Calculated properties

Within optB86b-vdW, Ti2Ni in Fd-3m, no. 227 (remark: doubtful: it includes the strain energy of another functional's geometry) is found to have an E_f of -0.28 eV atom⁻¹. Measurements on it find a formation enthalpy of -20 kcal/mol (298 K).